DFT results

hybrid DFT (HSE06) run on A-type lanthanum sesquioxide, Cu_La, charge +1, spin 1/2, about C1 symmetry, nucleus: Cu with 4 O at 1.84 to 1.88 Å and 2 La at 3.21 Å, part of the defect, 3.65 Å from the atom with the most spin (remark: transition-metal guests' couplings missed their lab check; a lower, rearranged state exists) finished: principal ⁶³Cu hyperfine value (smallest in size) = 0.89 MHz, principal ⁶³Cu hyperfine value (middle in size) = -1.86 MHz, principal ⁶³Cu hyperfine value (largest in size) = -2.21 MHz, core-polarization part of the isotropic ⁶³Cu hyperfine coupling = 0.16 MHz